First-principles data

With r2SCAN, we obtain for B₅P₂Bi₂Sb (R3m, rhombohedral) (biaxially strained by -3.6% in the (11-20) plane, cell otherwise fixed) an energy relative to the unstrained structure of 41.79 meV/atom and an average in-plane stress (tensile positive) of -12.17 GPa.

Calculations on ZnCu₂CrN (P4/mmm, tetragonal) (biaxially strained by -4.5% in the (001) plane, cell otherwise fixed) with PBEsol yield an energy relative to the unstrained structure of 58.81 meV/atom and an average in-plane stress (tensile positive) of -21.27 GPa.

Calculations on ReRbO₄ (I4₁/a, tetragonal) (+1% equibiaxial strain in (100)) with PBEsol yield an energy relative to the unstrained structure of 0.321 meV/atom and an average in-plane stress (tensile positive) of 0.272 GPa.

Calculations on YSc4GaN6 (P2/m) (+1.5% uniaxial strain along [100]) with PBEsol yield an energy relative to the unstrained structure of 2.501 meV/atom and a uniaxial tensile stress (negative in compression) of 4.728 GPa.

Calculations on C₄H₆ (C2/m, monoclinic) (-2.25% equibiaxial strain in (001)) with LDA yield an energy relative to the unstrained structure of 1.004 meV/atom and an average in-plane stress (tensile positive) of -0.981 GPa.

With MACE-MPA-0 (machine-learned potential), we obtain for Mo₆NbTa₅ (Immm, orthorhombic) (-1.5% equibiaxial strain in (100)) an energy relative to the unstrained structure of 8.043 meV/atom and an average in-plane stress (tensile positive) of -5.230 GPa.

Calculations on Nb₂C (P-3m1, trigonal) (+2% equibiaxial strain in (11-20)) with MACE-MPA-0 (machine-learned potential) yield an energy relative to the unstrained structure of 12.91 meV/atom and an average in-plane stress (tensile positive) of 7.058 GPa.

With MACE-MPA-0 (machine-learned potential), we obtain for Sc₄YN₅ (R-3m, rhombohedral) (+1% [1-100] uniaxial strain) an energy relative to the unstrained structure of 1.316 meV/atom and a uniaxial tensile stress (negative in compression) of 3.462 GPa.